DFT results

When interstitial Zn in 2H-MoS2 (P63/mmc) is calculated with r²SCAN+rVV10 with HSE06 band edges (remark: a further charge may be stable; a lower state may be missing), the maximum stable charge state is 2 e and the q$_{min}$ (lowest stable charge state) is 0.00 e.

When $\mathrm{Fe_{Zn}}$ in zinc-blende ZnSe is calculated with DD-RSH-CAM (remark: this method missed its lab check), the maximum stable charge state is 1 e and the q$_{min}$ (lowest stable charge state) is 0.00 e.

When $\mathrm{B_{As}}$ in cubic In$_{3}$AlAs$_{4}$ (P$\bar{4}$3m, #215) (an ordered alloy) is calculated with DD-RSH-CAM (remark: a further charge may be stable), the maximum stable charge state is 0.00 e and the q$_{min}$ (lowest stable charge state) is -2 e.

When $\mathrm{Mo_{Al}}$ in B3 aluminium phosphide is calculated with hybrid DFT (HSE06), the maximum stable charge state is 1 e and the q$_{min}$ (lowest stable charge state) is -1 e.

When $\mathrm{Cr_{i}}$ in wurtzite cadmium selenide is calculated with hybrid DFT (HSE06) (remark: a lower state may be missing; a further charge may be stable; this method missed its lab check), the maximum stable charge state is 2 e and the q$_{min}$ (lowest stable charge state) is 0.00 e.

When $\mathrm{Zn_{In}}$ in cubic indium(III) phosphide (F$\bar{4}$3m, #216) is calculated with hybrid DFT (HSE06) (remark: not checked against measurements), the maximum stable charge state is 0.00 e and the q$_{min}$ (lowest stable charge state) is -1 e.

When $\mathrm{B_{Si}}$ in β-molybdenum disilicide (P6$_{2}$22, #180) is calculated with DD-RSH-CAM (remark: this method missed its lab check), the maximum stable charge state is 0.00 e and the q$_{min}$ (lowest stable charge state) is -1 e.

When $\mathrm{Ag_{i}}$ in wurtzite aluminum nitride is calculated with hybrid DFT (HSE06) (remark: a lower state may be missing; a further charge may be stable; this method missed its lab check), the maximum stable charge state is 2 e and the q$_{min}$ (lowest stable charge state) is -1 e.

When Zr on Be's site in wurtzite BeO (P63mc) is calculated with r²SCAN with HSE06 band edges (remark: a further charge may be stable), the maximum stable charge state is 2 e and the q$_{min}$ (lowest stable charge state) is -4 e.

When interstitial W in In4AsP3 (P-43m) (an ordered alloy) is calculated with r²SCAN+rVV10 with HSE06 band edges (remark: a lower state may be missing; a charge may not be stable; a further charge may be stable), the maximum stable charge state is 4 e.

We ran DD-RSH-CAM on $\mathrm{Zn_{i}}$ in cubic yttria (Ia$\bar{3}$, #206) (remark: a lower state may be missing; a further charge may be stable; this method missed its lab check) and found that its maximum stable charge state is 2 e.

When $\mathrm{Au_{W}}$ in 2H-tungsten disulphide is calculated with DD-RSH-CAM (remark: a charge may not be stable), the maximum stable charge state is 1 e.

When $\mathrm{Ge_{Hf}}$ in tetragonal hafnium orthosilicate (I4$_{1}$/amd, #141) is calculated with DD-RSH-CAM (remark: the carriers may be the host's own; a charge may not be stable; a further charge may be stable), the maximum stable charge state is 2 e.

We ran DD-RSH-CAM on Cd on In's site in zinc-blende InAs (F-43m) (remark: this method missed its lab check) and found that its maximum stable charge state is 0.00 e and its q$_{min}$ (lowest stable charge state) is -1 e.

We ran r²SCAN with HSE06 band edges on $\mathrm{Cl_{i}}$ in anatase titania (I4$_{1}$/amd, #141) (remark: a lower state may be missing; a further charge may be stable) and found that its maximum stable charge state is 3 e and its q$_{min}$ (lowest stable charge state) is -1 e.

When $\mathrm{Pb_{Hf}}$ in baddeleyite-type hafnia is calculated with r²SCAN with HSE06 band edges (remark: a further charge may be stable), the maximum stable charge state is 0.00 e and the q$_{min}$ (lowest stable charge state) is -2 e.

When $\mathrm{Ag_{Si}}$ in tetragonal GeSi$_{3}$ (P$\bar{4}$m2, #115) (an ordered alloy, on the 2g site with 2 Si + 2 Ge neighbours at a mean 2.38 Å) is calculated with DD-RSH-CAM (remark: this method missed its lab check), the maximum stable charge state is 1 e and the q$_{min}$ (lowest stable charge state) is -1 e.

When $\mathrm{H_{O}}$ in triclinic HZO (P$\bar{1}$, #2) (an ordered alloy, on the 2i site with 1 Hf + 2 Zr + 1 O neighbours at a mean 2.20 Å) is calculated with hybrid DFT (HSE06) (remark: the carriers may be the host's own; a further charge may be stable; this method missed its lab check), the maximum stable charge state is 1 e.

When $\mathrm{Y_{Cd}}$ in zinc-blende cadmium sulphide is calculated with hybrid DFT (HSE06) (remark: a further charge may be stable; this method missed its lab check), the maximum stable charge state is 1 e and the q$_{min}$ (lowest stable charge state) is 0.00 e.

When Y on Hf's site in 1T-HfS2 (P-3m1) is calculated with r²SCAN+rVV10 with HSE06 band edges (remark: this method missed its lab check), the maximum stable charge state is 0.00 e and the q$_{min}$ (lowest stable charge state) is -1 e.

We ran hybrid DFT (HSE06) on $\mathrm{K_{i}}$ in alpha-gallium(III) oxide (R$\bar{3}$c, #167) (remark: a lower state may be missing; this method missed its lab check) and found that its maximum stable charge state is 1 e and its q$_{min}$ (lowest stable charge state) is 0.00 e.

We ran r²SCAN with HSE06 band edges on interstitial Cu in tetragonal PbTiO3 (P4mm) (remark: a lower state may be missing; a further charge may be stable) and found that its maximum stable charge state is 3 e and its q$_{min}$ (lowest stable charge state) is 0.00 e.

When $\mathrm{Cl_{C}}$ in zinc-blende silicon carbide is calculated with hybrid DFT (HSE06) (remark: a further charge may be stable), the maximum stable charge state is 3 e and the q$_{min}$ (lowest stable charge state) is 0.00 e.

We ran hybrid DFT (HSE06) on $\mathrm{Ir_{In}}$ in rhombohedral indium gallium zinc oxide (R3m, #160) and found that its maximum stable charge state is 2 e and its q$_{min}$ (lowest stable charge state) is 0.00 e.